Calculated properties

Formula & Symmetry & Case & Theory & Remark & Result \\
\hline
trigonal Au$_3$Ag$_7$In$_2$ & P3m1 & Pb on the Ag site (site 1 of 7), 1 out of 28 & DFT-PBEsol & - & ΔE$_{sub}$ 0.35 eV \\
tetragonal ZrNi$_2$Ge$_3$ & I4/mmm & (101) facet, slab thickness = 7.7 Å & DFT (LDA) & doubtful: it includes the strain energy of another functional's geometry & surface energy γ 1.88 J/m^2 \\
trigonal MgY$_2$Rh$_3$ & P$\bar{3}$m1 & (10$\bar{1}$0) facet, slab thickness = 4.0 Å & HISS & - & work function φ 3.04 eV \\
Zr16Zn15Cu & Fm-3m & - & r2SCAN+SOC & - & near-Fermi-level density of states (DOS, window half-width ≈ 0.4 eV) 0.540 states/eV per atom \\
monoclinic YIr$_3$ & C2/m & (100) facet, slab thickness = 12.9 Å & vdW-DF-cx & - & near-Fermi-level density of states (DOS, window half-width ≈ 0.2 eV) 0.966 states/eV per atom \\
monoclinic Sr$_2$Bi$_2$O$_5$ & P2$_1$/m & Mg on the Bi site (site 1 of 2), 1 out of 8 & DFT-r2SCAN & - & net magnetic moment of the simulation cell (spin only) 1 μB; largest local magnetic moment (spin contribution) 0.376 μB \\
tetragonal Li$_3$PSe$_4$ & I$\bar{4}$2m & - & DFT-PBEsol & - & median ħω of optical transitions 5.299 eV \\
trigonal HfTi$_2$TaN$_4$ & P3m1 & Zr on the Ta site (site 1 of 2), 25% Zr doping & DFT-r2SCAN & - & near-Fermi-level density of states (DOS, window half-width ≈ 0.4 eV) 0.354 states/eV per atom \\
trigonal In$_2$Ga$_4$P$_5$As & P3m1 & Si on the Ga site (site 2 of 4), 1 out of 16 & DFT-PBEsol & doubtful & ΔE$_{sub}$ 1.22 eV \\
NbVCu2Ge4 & P4mm & neutral H interstitial, 32-atom cell, from the pure elements & TM & doubtful: it includes the strain energy of another functional's geometry & formation energy E$_f$ 0.72 eV \\
orthorhombic HfTiGe$_2$O$_8$ & Pmmm & S on the O site (next to 1 Ge and 2 Ti), 3.12% S doping & DFT-HSE06 & - & calculated widest DOS gap near the Fermi level E$_F$ 2.095 eV; calculated electronic gap between occupied and empty levels 2.095 eV \\
orthorhombic TaRh & Pmma & (100) facet, slab thickness = 6.8 Å & r2SCAN+rVV10 & - & near-Fermi-level density of states (DOS, window half-width ≈ 0.2 eV) 1.184 states/eV per atom \\
tetragonal ordered In$_{0.8}$Al$_{0.2}$As & I$\bar{4}$ & Ga on the In site, 1 out of 16 & DFT-PBEsol & - & ΔE$_{sub}$ -0.16 eV \\
YVN2 & P63/mmc & neutral Y-on-V antisite, 32-atom cell, from the pure elements & DFT-HSE06 & doubtful: it includes the strain energy of another functional's geometry & formation energy E$_f$ 0.45 eV \\
α-cristobalite GeO$_2$ & P4$_1$2$_1$2 & Rh on the Ge site, 1 out of 8 & DFT-PBEsol & - & net magnetic moment of the simulation cell (spin only) 1 μB; largest local magnetic moment (spin contribution) 0.609 μB \\
rhombohedral Zr$_2$GaN & R3m & (11$\bar{2}$0) facet, slab thickness = 4.8 Å & r2SCAN+SOC & - & calculated band-gap energy 0.00 eV \\
orthorhombic Ca$_2$Zn$_3$Ga$_4$Si & C222 & In on the Ga site (site 2 of 3), 1 out of 12 & DFT-r2SCAN & - & near-Fermi-level density of states (DOS, window half-width ≈ 0.4 eV) 0.232 states/eV per atom \\
orthorhombic Pd$_{13}$Au$_3$ & Amm2 & Li on the Pd site (site 1 of 7), 1 out of 26 & HISS & - & near-Fermi-level density of states (DOS, window half-width ≈ 0.4 eV) 0.868 states/eV per atom \\
tetragonal LuBi$_2$O$_4$At & P4/mmm & Mg on the Bi site, 1 out of 8 & DFT-r2SCAN & doubtful & net magnetic moment of the simulation cell (spin only) 0.333 μB; largest local magnetic moment (spin contribution) 0.085 μB \\
tetragonal TaMnIrRh & I$\bar{4}$m2 & neutral Ir on the Mn site, 32-atom simulation cell & DFT-r2SCAN & doubtful: it relaxed to a cell whose proportions differ from the given one's by over 8% & near-Fermi-level density of states (DOS, window half-width ≈ 0.4 eV) 0.492 states/eV per atom; spin polarization near the Fermi level -6.33 %; net magnetic moment of the simulation cell (spin only) 4.315 μB; largest local magnetic moment (spin contribution) 4.081 μB \\
tetragonal AgCd$_2$InSe$_4$ & I$\bar{4}$2m & Hg on the Ag site, 1 out of 4 & DFT-PBEsol & - & ΔE$_{sub}$ 0.46 eV \\
fergusonite YTaO$_4$ & C2/c & Te on the Ta site, 1 out of 4 & optB86b-vdW+U & - & net magnetic moment of the simulation cell (spin only) 1 μB; largest local magnetic moment (spin contribution) 0.195 μB \\
hexagonal Pt$_2$BiSb & P$\bar{6}$m2 & neutral Bi vacancy, 32-atom simulation cell & DFT-PBEsol & - & near-Fermi-level density of states (DOS, window half-width ≈ 0.4 eV) 0.506 states/eV per atom \\
tetragonal In$_4$Ga$_3$AlSe$_8$ & P$\bar{4}$2m & Zn on the In site, 1 out of 8 & DFT-r2SCAN & - & average of the 6 shortest interatomic distances from the doping site 2.939 Å; lattice volume change on a per-atom basis 2.503 % \\
orthorhombic ScInZnSe$_3$ & Cmcm & (110) facet, slab thickness = 7.5 Å & HISS & - & electron affinity (EA) 3.06 eV \\
BaN3Cl & P21/m & C substituting for N (3-fold site), 1 in 18 & MACE-MPA-0 (machine-learned potential) & - & ΔE$_{sub}$ 1.93 eV \\
Ti2ZnGe3 & - & (110) film, about 8 Å thick (on the ordered crystal's own axes), with Hf for the outermost Ti & DFT-HSE06 & - & work function φ 4.03 eV \\
cubic AuZn & P2$_1$3 & (001) facet, slab thickness = 5.0 Å & HISS+SOC & - & work function φ 4.74 eV \\
tetragonal MgLaPd$_2$Ga & I$\bar{4}$m2 & Si on the Ga site, 1 out of 5 & r2SCAN+rVV10 & - & near-Fermi-level density of states (DOS, window half-width ≈ 0.4 eV) 0.567 states/eV per atom \\
triclinic Cu$_2$GeTe$_3$ & P1 & neutral Te on the Ge site (site 3 of 4), 24-atom simulation cell & DFT-HSE06 & - & near-Fermi-level density of states (DOS, window half-width ≈ 0.4 eV) 0.295 states/eV per atom \\
triclinic Ga$_6$Al$_2$N$_5$As$_3$ & P1 & neutral Ga on the Al site (next to 4 N), 32-atom cell, chemical potentials of the pure elements & DFT (LDA) & doubtful: it includes the strain energy of another functional's geometry & formation energy E$_f$ 1.46 eV \\
monoclinic AlGaBi$_2$S$_4$ & C2/m & - & DFT-HSE06 & - & near-Fermi-level density of states (DOS, window half-width ≈ 0.4 eV) 0.092 states/eV per atom \\